First-principles data

formula	symmetry	method	result	lab value
Ba2OSe	Pmmn	r2SCAN	ΔEf -2.55 eV/atom	-
MgSO4	P3121	r2SCAN	ρ 2.39 g/cm^3; E_compound − E_competing phases 51 meV/atom; cohesive energy per atom 4.74 eV/atom	MgSO4 (orthorhombic, Cmcm): density = 2.96 g/cm³; MgSO4 (phase not stated): cohesive energy = 2708.1 kJ/mol (enthalpy of atomisation at 298 K)
Na2GeB3	R-3m	mBJ	theoretical TB-mBJ direct–fundamental bandgap difference ΔEg 0.18 eV	-
AlTl2LiF6	Fm-3m	r2SCAN	ρ 6.85 g/cm^3; cohesive energy per atom 4.43 eV/atom	-